First-principles data

Task: estimate the HSE06 on r²SCAN geometries result for an O atom (bonded to 1 In and 2 Ga at 1.84 to 2.24 Å) in amorphous InGaZnO4 of low density (4.75 g/cm³) (defect-free, quenched sample 3) (remark: such values missed their lab check; a learned potential made the glass).
Answer: oxygen-17 quadrupolar coupling C_Q 5.57 MHz